Task: estimate the r2SCAN result for ZrVC [C2/m, #12].
Answer: crystal density 6.108 g cm⁻³, average nearest-neighbour interatomic distance 2.090 Å, cell parameter a 10.60 Å, lattice constant b 3.151 Å, c lattice constant 5.337 Å and angle between the a and c axes of the conventional cell 109.9 degrees

Q: What does PBEsol give for WVC [P-3m1, #164]?
A: The atomic volume is 11.5 A^3/atom.

Q: What does PBEsol give for CaZn$_3$O$_4$ [P-4m2, #115] (remark: without LO-TO splitting)?
A: The top zone-centre optical mode is 544 1/cm.

Task: estimate the HSE06 result for Li$_5$PS [P4/mmm, #123].
Answer: calculated lowest direct bandgap 2.888 eV

Q: What does PBEsol give for ZrRhNiCu [Pmmm] (+1.5% uniaxial strain along [001])?
A: The atomic volume is 13.8 A^3/atom.

Q: What does HSE06+D3 give for IBr [Cmcm, #63]?
A: The atomic volume is 42.1 A^3/atom.

Task: estimate the WC result for TaCuGa2 [P4/mmm].
Answer: calculated band-gap energy 0.00 eV

Q: What does PBEsol give for Zr2InS [R3m]?
A: The DOS near E$_F$ (about ±0.2 eV) is 0.521 states/eV per atom, the average Fermi velocity is 4.020 10⁵ m/s, the Hill-averaged shear modulus G$_H$ is 54.64 GPa, the VRH Young's modulus is 140.8 GPa, the single-crystal elastic constant C11 is 165.8 GPa and the single-crystal elastic constant C12 is 65.45 GPa.

Task: estimate the PBEsol result for CsSrTlCl$_6$ [P312, #149] (remark: without LO-TO splitting).
Answer: top zone-centre optical mode 236 1/cm

Q: What does HSE06 give for ZrTiSi [Ima2, #46] (remark: doubtful: it includes the strain energy of another functional's geometry)?
A: The ΔH$_f$ is -0.76 eV per atom.

Q: What does PBEsol+SOC give for GdScO$_3$ [Pnma, #62] (-3% uniaxial strain along [001])?
A: The net spin moment is 1.39 Bohr magnetons per atom.

Q: What does LDA give for AgAuZnGeTe$_4$ [I-4, #82]?
A: The ΔH$_f$ is -0.11 eV per atom.

Task: estimate the WC result for NiPtF6 [R-3] (+1.5% biaxial strain in the (10-10) plane).
Answer: net spin moment 0.25 Bohr magnetons per atom
When unstrained NiPtF6 (LiSbF6 type, R-3) is measured, the saturation moment per atom is 0.136 μB (4.2 K, magnetization vs 1/H).

Q: What does MACE-MPA-0+D3(BJ) (machine-learned potential) give for BaSr2NiO4 [C2/c] (at 7.5 GPa)?
A: The min. optical phonon freq. at Γ (imag. as negative) is 54.95 1/cm.

Task: estimate the r2SCAN result for Mg3Be3Se4Te2 [P3m1].
Answer: crystal density 3.922 g cm⁻³, average nearest-neighbour interatomic distance 2.393 Å, cell parameter a 4.030 Å, c lattice constant 20.20 Å and average of the 4 shortest interatomic distances from the Mg site 2.590 Å

Task: estimate the optB88-vdW result for ScZrN [P3m1].
Answer: ρλ figure of merit for basal-plane transport 18.04 10⁻¹⁶ Ω m² and ρλ along the c-axis 25.59 10⁻¹⁶ Ω m²